1. InAlN2 [P3m1], C substituting for N (site 5 of 6), 16.7% C: PBE calculated gap between filled and empty levels 0.000 eV
2. monoclinic HfSi2N4 [Pm], point defect V_N[0] (site 2 of 8), calculated in a cell of 28 atoms: rSCAN calculated gap between filled and empty levels 0.324 eV
3. rutile TiO2 [P42/mnm], P substituting for O, 1 in 16: HSE06 calculated gap between filled and empty levels 1.643 eV, net spin moment of the cell 1 μB, largest spin moment on one atom 0.383 μB
4. YScAlN3 [P3m1], neutral N vacancy (next to 3 Sc and 3 Y), 24-atom cell: PBE calculated gap between filled and empty levels 0.000 eV
5. monoclinic ordered Mg0.5Zn0.5O [Cm], point defect Ni_Zn (site 1 of 4), 25% Ni substitution: PBEsol (remark: doubtful) calculated gap between filled and empty levels 0.000 eV
6. trigonal ordered Sn0.25Si0.75 [P3m1], point defect Sn_i[0], calculated in a cell of 36 atoms: mBJ calculated gap between filled and empty levels 0.000 eV
7. SnSSe [P3m1], As substituting for Se (site 2 of 3), 1 in 12: PBEsol+D3(BJ) (remark: doubtful: the moment doesn't fit the electron count, so bands are partly filled on this k-mesh) calculated gap between filled and empty levels 0.000 eV
8. hexagonal ordered Mo0.5W0.5Se2 [P-6m2], point defect V_W[0], calculated in a cell of 24 atoms: HSE03 (remark: doubtful: the moment doesn't fit the electron count, so bands are partly filled on this k-mesh) calculated gap between filled and empty levels 0.000 eV, net spin moment of the cell 1.5 μB, largest spin moment on one atom 0.161 μB
9. rhombohedral ordered Sn0.2Si0.8C [R3m], point defect As_C (site 3 of 5), 1 out of 20: LDA calculated gap between filled and empty levels 0.000 eV
10. C, point defect P_C in a sheet, 1 out of 32: HSE06 calculated gap between filled and empty levels 1.079 eV, net spin moment of the cell 1 μB
11. hexagonal ordered InSe0.5S0.5 [P63mc], point defect N_S, 1 out of 8: HSE06 calculated gap between filled and empty levels 0.601 eV, net spin moment of the cell 1 μB, largest spin moment on one atom 0.506 μB
12. trigonal InAl2P2As [P3m1], point defect V_As[0], calculated in a cell of 24 atoms: rSCAN (remark: doubtful: the moment doesn't fit the electron count, so bands are partly filled on this k-mesh) calculated gap between filled and empty levels 0.000 eV
13. monoclinic ordered In0.2Ga0.8Sb [Cm], point defect Zn_Ga (site 2 of 4), 1 out of 12: PBEsol+D3(BJ) calculated gap between filled and empty levels 0.000 eV
14. trigonal K2SnGeSb2 [P3m1], point defect Bi_Sn (site 1 of 2), 1 out of 8: PBE0 (remark: doubtful) calculated gap between filled and empty levels 0.000 eV, net spin moment of the cell 0.000 μB, largest spin moment on one atom 0.000 μB
15. SrHfSb2Te2 [P4mm], neutral Hf-on-Sb antisite, 24-atom cell: PBE calculated gap between filled and empty levels 0.000 eV
16. WS3 [Pm-3m], Mo substituting for W, 1 in 8: r2SCAN calculated gap between filled and empty levels 0.000 eV
17. InSbTe3, point defect V_Sb[0] in a sheet, calculated in a cell of 20 atoms: PBEsol calculated gap between filled and empty levels 0.000 eV
18. trigonal Tl2Ga2SSe3 [P3m1], point defect P_Se (site 2 of 3), 8.33% P substitution: vdW-DF-C09 (remark: doubtful: the moment doesn't fit the electron count, so bands are partly filled on this k-mesh) calculated gap between filled and empty levels 0.000 eV
19. LiSbSe2, point defect Cl_Se (6-fold site) in a sheet, 1 out of 16: PBE+D3(BJ) calculated gap between filled and empty levels 0.000 eV
20. orthorhombic Sr2PdO3 [Immm]: PBEsol calculated gap between filled and empty levels 0.164 eV
21. tetragonal SnSe [I4/mmm], point defect Al_Sn, 6.25% Al-doped, under +0.75% (001) epitaxial strain: LDA calculated gap between filled and empty levels 0.000 eV
22. MgCdTe2 [P3m1], Bi substituting for Te (next to 3 Cd and 1 Mg), 1 in 18: HSEsol (remark: doubtful: the step to a band edge, which was taken from another method's bands, may not hold here) calculated gap between filled and empty levels 0.292 eV
23. hexagonal ZnSe, point defect Fe_Zn, 12.5% Fe-doped, under +2% (0001) epitaxial strain: HSE06 calculated gap between filled and empty levels 2.097 eV, net spin moment of the cell 4 μB, largest spin moment on one atom 3.566 μB
24. triclinic PbSnS2 [P-1]: LDA (remark: doubtful: the k-points may have missed a band edge, or a crossing of bands) calculated gap between filled and empty levels 0.045 eV
25. trigonal B3PSb2 [P3m1], point defect V_Sb[0] (site 1 of 2), +1% biaxial strain in the (0001) plane (cubic {111}), 54-atom supercell: PBEsol calculated gap between filled and empty levels 0.000 eV, calculated widest gap near the Fermi level 0.208 eV
26. tetragonal SnSi2Ge3 [I-4m2], point defect In_Sn, 1 out of 5: PBE calculated gap between filled and empty levels 0.000 eV
27. InSb3Te6, point defect P_Te (site 5 of 6) in a sheet, 16.7% P substitution: LDA calculated gap between filled and empty levels 0.000 eV
28. rhombohedral GeTe, point defect Ge_Te[0], (0001)-oriented, in-plane biaxial strain of -1.5%, supercell size 32 atoms: r2SCAN calculated gap between filled and empty levels 0.000 eV
29. monoclinic ordered Sn0.1875Ge0.125Si0.6875 [Cm], point defect Sn_Si[0] (site 11 of 11), calculated in a cell of 48 atoms: PBE calculated gap between filled and empty levels 0.000 eV
30. rhombohedral GaB4N3P2 [R3m]: LDA calculated gap between filled and empty levels 0.194 eV
31. monoclinic Au2P3 [C2/m], point defect Pd_Au (2-fold site), 1 out of 12: r2SCAN calculated gap between filled and empty levels 0.000 eV
32. ScCuSTe [Pmm2], Ti substituting for Sc, 1 in 8: r2SCAN calculated gap between filled and empty levels 0.000 eV